First-principles data

TiBiAl2O6 (No. 123) | MACE-MPA-0 (machine-learned potential) | lowest zone-center optical phonon frequency (negative if imaginary) -286.9 cm⁻¹
ordered GaTe0.5Se0.5 (No. 186) | r2SCAN+D3(BJ) | ρ 5.233 g cm⁻³ | mean nearest-neighbor separation 2.495 Å | a 3.919 Å | lattice parameter c 16.51 Å | average of the 4 shortest interatomic distances from the Ga site 2.530 Å
KV3Ge2O9 (P63/mmc) | r²SCAN | net magnetic moment μ 0.40 μB/atom
IrCo2 (No. 164), +2.4% axial strain along [0001] at fixed cross-section | r²SCAN (remark: not the ground state) | net magnetic moment μ 1.46 μB/atom
AgLi3Se2 (No. 67) | PBEsol | cell volume per atom 25.0 Å³/atom
B1 cadmium telluride, biaxially strained by -0.5% in the (001) plane | PBE | Fermi-surface average of v_F 4.969 10⁵ m/s | energy difference ΔE with respect to the unstrained lattice 0.384 meV atom⁻¹ | avg. in-plane stress (+ = tension) -0.463 GPa
PtTiN2 (No. 166) | PBE | cell volume per atom 10.7 Å³/atom
Cd2MgSe3 (No. 156), uniaxial [1-100] strain of +1.5% | r2SCAN0 | calculated min. direct gap 2.962 eV